gaseous Ir((CH3)3CNH)Cl2 by PBE0-D3(BJ)//ωB97X-D3(BJ) (remark: strong spin-orbit coupling is left out) => triplet energy relative to the singlet state 29.2 kJ mol⁻¹